hexagonal zirconium (P63/mmc), silver on the zirconium site at the prism-plane a-type edge dislocation, 1/3⟨11-20⟩(1-100) slip system, line direction ξ = [0001], 1 defect per 10.2 Å of line length by PBEsol => Ag nearest-neighbour distance in bulk 3.11 Å, q_Löwdin(Ag), bulk 0.51 e
interstitial Ag in amorphous SiOCN containing 11% H, charge -1 e, most stable site in each amorphous cell, cell-averaged by r2SCAN (remark: this method missed its lab check; the glass is a bond-switching model) => distance between Ag and the closest atom 1.78 Å